reaction Ru(acac)2(CO)2* → Ru(acac)2(CO)* + CO* on Al-terminated RuAl(100) precovered with 11.2 H per nm², 1.61 nm² cell, acac: acetylacetonate by rev-vdW-DF2 → transition-state Ru–C bond length for the bond being broken 2.66 Å, magnitude of the TS imaginary frequency with the slab atoms held fixed 129 cm⁻¹, net Bader charge on the adsorbate in the activated complex -3.31 e, E_ZPE(TS) − E_ZPE(IS) -0.05 eV